DFT results

Hf₄O₄TeS₃ (space group I4mm, #107) | rev-vdW-DF2 | ΔEf: -2.58 eV atom⁻¹
Sn₂InSb₃ (space group Cm, #8) | DFT (PBEsol) | cell volume per atom: 34.1 Å^3/atom
ordered AlP₀.₈As₀.₂ (space group R3̄m, #166) | DFT (r2SCAN) | cell volume per atom: 16.5 Å^3/atom
Zn8SSe7 (space group P3m1) | DFT (r2SCAN) | hole conductivity effective mass (directional harmonic mean): 0.367 m_e
FeCo3 (space group Pm-3m), on the lattice of TiCo3 | DFT (r2SCAN) | net magnetization: 2.06 μ_B/atom
VTiS₃Se (space group Pm, #6) | hybrid DFT (HSE06) (remark: doubtful: it includes the strain energy of another functional's geometry) | ΔEf: -1.19 eV atom⁻¹
C2H12F6N2Si (space group C2/c), at 3 GPa | rVV10 (remark: without LO-TO splitting) | ω_max(Γ): 3327 cm⁻¹
CuPt-ordered GaP₀.₅As₀.₅ (space group R3m, #160), under 1.5 GPa pressure | DFT (PBEsol) | lowest zone-center optical phonon frequency (negative if imaginary): 65.46 cm⁻¹